DFT results

hybrid DFT (HSE06) predicts that an N dangling bond (backed by two Si) near the interface of nitrided SiO2 on Si(110) (0.2 Å into the Si from interface 2) (remark: one site in one model; one charge is only metastable; the defect moves or rebonds away from this site; this method failed its lab check; includes rebonding) has a vertical level above valence band of Si (charge -1 to 0) of -0.05 eV and a mass-weighted displacement ΔQ between the charge states (0/-1) of 10.3 amu^½ Å.